- Ba2BiAlO6 (Fm-3m), at 600 K: r2SCAN median mean free path of heat carriers 6.8 nm, κ-weighted median phonon speed 3.2 km s⁻¹, median phonon lifetime (heat-carrying modes) 2.7 ps
- CaCuP (P63/mmc), holes: HSE06+SOC Seebeck coefficient S at T = 300 K and doping concentration 1e+18 cm⁻³ 376 uV/K, Seebeck coefficient S at T = 300 K and doping concentration 1e+19 cm⁻³ 192 uV/K, Seebeck coefficient S at T = 300 K and doping concentration 1e+20 cm⁻³ 63 uV/K
- Mn2PtTi3 (P4/mmm): PBEsol+SOC a-axis resistivity at 300 K 20 micro-ohm cm, ρ (I ∥ c) at 300 K 32 micro-ohm cm
- Ge2P2S6 (P21/c), at 600 K: r2SCAN median mean free path of heat carriers 16 nm, κ-weighted median phonon speed 2.2 km s⁻¹, median phonon lifetime (heat-carrying modes) 7.4 ps